Calculated properties

compound & symmetry & functional & result \\
\hline
Tl3U2VSe6 & C2/m, No. 12 & r²SCAN+rVV10 & mean Bader basin volume (Tl) 30.2 Å³; mean Bader basin volume (U) 21.6 Å³; mean Bader basin volume (V) 12.9 Å³; mean Bader basin volume (Se) 31.1 Å³ \\
Ti8Al3 & C2/m & r2SCAN meta-GGA & mean Bader basin volume (Ti) 14.9 Å³; mean Bader basin volume (Al) 21.6 Å³ \\
Ni3InAs & Pbcm, No. 57 & r2SCAN meta-GGA & mean Bader basin volume (Ni) 11.6 Å³; mean Bader basin volume (In) 18.0 Å³; mean Bader basin volume (As) 15.5 Å³ \\
Hf6CoZn5 & Immm, No. 71 & r2SCAN meta-GGA & mean Bader basin volume (Hf) 16.2 Å³; mean Bader basin volume (Co) 18.6 Å³; mean Bader basin volume (Zn) 18.6 Å³ \\
InGaSe3 & C2/m, No. 12 & r²SCAN+rVV10 & mean Bader basin volume (In) 19.2 Å³; mean Bader basin volume (Ga) 15.0 Å³; mean Bader basin volume (Se) 32.6 Å³ \\
Ba3Ag2Sn2 & C2/m & r2SCAN meta-GGA & mean Bader basin volume (Ba) 31.3 Å³; mean Bader basin volume (Ag) 31.7 Å³; mean Bader basin volume (Sn) 46.3 Å³ \\
Sc2Nb2C3 & C2/m & r2SCAN meta-GGA & mean Bader basin volume (Sc) 11.0 Å³; mean Bader basin volume (Nb) 15.2 Å³; mean Bader basin volume (C) 13.9 Å³ \\
Na4Y3BiTe8 & R-3m, No. 166 & r²SCAN+rVV10 & mean Bader basin volume (Na) 10.1 Å³; mean Bader basin volume (Y) 16.5 Å³; mean Bader basin volume (Bi) 25.5 Å³; mean Bader basin volume (Te) 48.4 Å³ \\
DyCo12B6 & R-3m, No. 166 & r2SCAN meta-GGA & mean Bader basin volume (Dy) 15.4 Å³; mean Bader basin volume (Co) 10.3 Å³; mean Bader basin volume (B) 7.7 Å³ \\
KAg2MnCl6 & P1 & r²SCAN+U+rVV10 & mean Bader basin volume (K) 20.5 Å³; mean Bader basin volume (Ag) 18.0 Å³; mean Bader basin volume (Mn) 11.6 Å³; mean Bader basin volume (Cl) 28.9 Å³ \\
YRh4O8 & R-3m, No. 166 & r2SCAN meta-GGA & mean Bader basin volume (Y) 12.9 Å³; mean Bader basin volume (Rh) 12.0 Å³; mean Bader basin volume (O) 13.0 Å³ \\
barium calcium tungsten oxide (Ba2CaWO6) & C2/m, No. 12 & r2SCAN meta-GGA & mean Bader basin volume (Ba) 22.9 Å³; mean Bader basin volume (Ca) 10.9 Å³; mean Bader basin volume (W) 8.4 Å³; mean Bader basin volume (O) 13.9 Å³ \\